| Formula | Space group | Case | Theory | Remark | Result |
|---|---|---|---|---|---|
| Y4SnAsS2 | P2/m | on the lattice of Y4SnSbS2 | HSE03 | - | density of electronic states g(E) within roughly 0.2 eV on either side of the Fermi level 0.279 states/eV per atom |
| YNi2B2C | I4/mmm | +4.5% shear strain between [001] and [100] | revTPSS | - | density of electronic states g(E) within roughly 0.2 eV on either side of the Fermi level 0.499 states/eV per atom |
| MoNb2Si3Ge3 | C2, #5 | - | rev-vdW-DF2 | - | density of electronic states g(E) within roughly 0.2 eV on either side of the Fermi level 0.333 states/eV per atom |
| SnTaSTe3 | P3m1, #156 | - | r²SCAN+D3(BJ) | - | density of electronic states g(E) within roughly 0.2 eV on either side of the Fermi level 0.741 states/eV per atom |
| FeIr4In3 | P4/mmm, #123 | (001) biaxial strain, ε = -1.2% | HSE06 | - | density of electronic states g(E) within roughly 0.2 eV on either side of the Fermi level 0.250 states/eV per atom; spin polarization ratio near the Fermi energy -14.38 %; largest local magnetic moment (spin contribution) 3.747 μB |
| V5Ru3 | P4/mmm, #123 | (001) biaxial strain, ε = +0.75% | PBEsol | - | density of electronic states g(E) within roughly 0.2 eV on either side of the Fermi level 1.089 states/eV per atom; strain energy 1.928 meV per atom; mean in-plane stress σ∥ (positive = tensile) 3.208 GPa |
| Hf3ZrFe4 | P4/mmm, #123 | [110]–[001] shear strain: +3.38% | LAK | - | density of electronic states g(E) within roughly 0.2 eV on either side of the Fermi level 0.146 states/eV per atom |
| Sc3Rh2Pt | P4/mmm | -3% biaxial strain in the (001) plane | LDA | doubtful: the k-mesh, or the interpolation on it, may be too coarse | density of electronic states g(E) within roughly 0.2 eV on either side of the Fermi level 0.413 states/eV per atom; strain energy 18.32 meV per atom; mean in-plane stress σ∥ (positive = tensile) -3.913 GPa |
| NaCl-type CrC | - | - | WC | - | density of electronic states g(E) within roughly 0.2 eV on either side of the Fermi level 1.095 states/eV per atom; average Fermi velocity 2.810 10⁵ m/s; spin polarization ratio near the Fermi energy 37.06 %; largest local magnetic moment (spin contribution) 0.653 μB |
| Bi2Te3-type In2Te3 | R-3m, #166 | at 1 GPa | TM | - | density of electronic states g(E) within roughly 0.2 eV on either side of the Fermi level 0.245 states/eV per atom |
| Mn2Al3Ga3 | C222 | +2.4% biaxial strain in the (001) plane | LDA | - | density of electronic states g(E) within roughly 0.2 eV on either side of the Fermi level 0.452 states/eV per atom; spin polarization ratio near the Fermi energy 29.52 %; largest local magnetic moment (spin contribution) 1.864 μB |
| ZrTaW2C4 | C2/m, #12 | at 4.5 GPa | MS2 | - | density of electronic states g(E) within roughly 0.2 eV on either side of the Fermi level 0.229 states/eV per atom |